Computed values

Gd5Ru2O12 (C2/m), (310) surface by r²SCAN -> surface energy γ 1.30 J/m2
layered perovskite Ca3Ti2O7 (001) by r2SCAN+rVV10 -> surface energy γ 1.32 J/m2
orthorhombic ZnScCrS4 (Imma) by r²SCAN -> heat of formation -1.43 eV/atom
orthorhombic Sr3Al3Si2 (Cmcm) by r²SCAN -> K_0 48 GPa
triclinic Fe19Si12O48 (P-1), neutral O vacancy by r²SCAN -> M_tot(with vacancy) − M_tot(pristine) -0.22 Bohr magnetons
orthorhombic CaLu2ZrN4 (Cmmm) by r²SCAN -> V/N 13.3 Å^3/atom
YInS2 (R-3m) by r²SCAN -> optical dielectric constant calculated with r2SCAN 7.65
monoclinic ordered Ba0.5Sr0.5O2 (C2/m) by r²SCAN -> K_0 56 GPa
anti-Ruddlesden-Popper Ca4Sb2O (I4/mmm) by r2SCAN+rVV10 -> shear modulus 38 GPa, E 93 GPa
orthorhombic HgCd2SeS2 (130) (Imm2) by r2SCAN+rVV10 -> surface energy γ 0.54 J/m2
L12 Mn3Sb by r²SCAN -> maximum local magnetic moment 4.01 Bohr magnetons, magnetization 0.57 T, magnitude of the spin polarization at the Fermi level 49 %, magnetic energy difference ΔE = E_other − E_FM (lowest-energy other order) -119 meV per magnetic atom
tetragonal La2CdO2Se2 (P42/nmc) by r2SCAN+rVV10 -> V/N 21.9 Å^3/atom